First-principles data

cubic OsSi (osmium monosilicide) (Pm-3m), complex of a C interstitial defect and the Os vacancy (C_i–V_Os) by r²SCAN (remark: not checked against measurements) -> E_f − E_f,min for C sites, Os-rich limit bounded by zero native defect formation energy 1.69 eV, E_f − E_f,min for C sites, Si-rich limit bounded by zero native defect formation energy 0.00 eV, formation energy relative to the most stable C site, at the midpoint of the chemical potential range 0.10 eV